A (112̄0)-oriented surface of hexagonal CuGaN₂Ti₄ (P6̄m2, hexagonal) (thickness t = 7.4 Å) was studied in BEEF-vdW, where its work function equals 3.43 eV.
Within GGA-PBEsol, a (112̄0)-oriented surface of rhombohedral CuPt₂Zn (R3̄m, rhombohedral) (thickness t = 8.3 Å) is found to have a work function of 4.85 eV.
In experiments on Cr (A2 (bcc), Im-3m), the work function is 4.37 eV (photoelectric). Within GGA-PBEsol, a (111)-oriented surface of δ-chromium (thickness t = 5.5 Å) is found to have a work function of 4.18 eV.
The (010) surface of ZrInSb2 (Amm2) (4.0 Å film) was studied in GGA-PBEsol, where its work function equals 4.37 eV.
A neutral vacant Se site (site 3 of 4) in a sheet of Se₈Ta₃W (simulation box of 36 atoms) was studied in r2SCAN+SOC (remark: doubtful: a label or description may not fit the structure that was computed), where its work function equals 5.50 eV.
A (010)-oriented surface of orthorhombic AsCoMg (Pnma, orthorhombic) (thickness t = 3.9 Å) was studied in r2SCAN meta-GGA, where its work function equals 3.88 eV.
A (101̄0)-oriented surface of hexagonal Ga₃Mg₂Pd (P6₃/mmc, hexagonal) (thickness t = 4.5 Å) was studied in GAM, where its work function equals 3.74 eV.
A (101̄0)-oriented surface of hexagonal Ga₃Ge₂NiSc₃ (P6̄2m, hexagonal) (thickness t = 5.7 Å) was studied in r2SCAN meta-GGA, where its work function equals 3.79 eV.
Within GGA-PBEsol, a (100)-oriented surface of tetragonal MgSnZr₂ (I4/mmm, tetragonal) (thickness t = 8.6 Å) is found to have a work function of 3.86 eV.
Within HSE12, a (101̄0)-oriented surface of rhombohedral Cu₅Rh (R32, rhombohedral) (thickness t = 7.6 Å) is found to have a work function of 4.39 eV.
The (10-10) surface of Hf2Zr3N4 (P-3m1) (5.6 Å film) was studied in BEEF-vdW, where its work function equals 3.89 eV.
Within GGA-PBEsol, a (0001)-oriented surface of hexagonal MgNi₃ (P6₃/mmc, hexagonal) (thickness t = 8.2 Å) is found to have a work function of 4.47 eV.